## cubic molybdenum [Im$\bar{3}$m], +3% uniaxial strain along [001]
PET-MAD-S 1.6 (machine-learned potential) results
strain energy per atom: 10.74 meV/atom
tension-positive uniaxial stress: 7.396 GPa